DFT results

r2SCAN on HSE06 geometries gives an As-vacancy complex ($\mathrm{As_{C}}$–$\mathrm{V_{C}}$) in C in Fd-3m (charge 0, spin 1/2, about C2h symmetry, nucleus: As with 6 C at 1.99 to 2.02 Å, part of the defect, 2.01 Å from the atom with the most spin) a ⁷⁵As nuclear quadrupole coupling constant of 58.4 MHz and a site spin magnetisation (Voronoi-cell integration) of -0.009 electrons. HISS gives interstitial Si in α-quartz SiO2 in P3221 (net spin 0 μB at charge +2 and 1 μB at charge +1, in a metastable form at charge +2) (remark: such values missed their lab check) a reorganisation energy λ for q = +2, starting at the q = +1 equilibrium geometry of 2.60 eV and a reorganisation energy λ for q = +1, starting at the q = +2 equilibrium geometry of 2.66 eV. HSE06 hybrid DFT predicts that an As vacancy near the interface of Al2O3 on cation-terminated In0.5Ga0.5As(001) (1.9 Å into the In0.5Ga0.5As from interface 2, the lower cation-terminated (001) face of In0.5Ga0.5As against Al2O3, at a site bonded to 2 Ga + 2 In) (remark: one site in one model; the defect moves or rebonds away from this site) has a net spin polarization N↑ − N↓ in charge state +2 of 1 μ_B, a shortest In-In distance across the vacancy in charge state +2 of 3.91 Å and a Hirshfeld spin moment of the In atom carrying the most spin, charge state +2 of 0.34 μ_B. optB88-vdW//r2SCAN+rVV10 predicts that a full inhibitor layer of phenol (bound by phenol → C6H5O* + ½ H2) on Cu(111) (clean surface) (A = 1.48 nm², θ = 4.7 molecules nm⁻²) (remark: r2SCAN+rVV10 missed its lab check on layers' densities and losses; the full layer is bonded otherwise than a lone molecule) has a layer-averaged reaction energy per molecule of -0.62 eV and a re-adsorption reaction energy of the least strongly bound molecule of -0.77 eV.